{"formula": "bare, unpassivated (110) RuAl", "case": "surface Ru atom (bonded to 6 Al and 4 Ru, and to C and Si of the adsorbate; 0.2 Å above the adsorbate-free surface's top heavy atom) beside reacted SiHMe3 (split into C2H6Si (on Ru), H (on Ru) and CH3 (on Ru)), coverage 1.00 per nm²", "xc": "PBEsol ΔSCF on r2SCAN+rVV10 geometries", "remark": "its lab check passed, but had no case like this; other products may be lower", "E_B(Ru 3d5/2) − E_B(substrate Ru 3d5/2) [eV]": 0.37}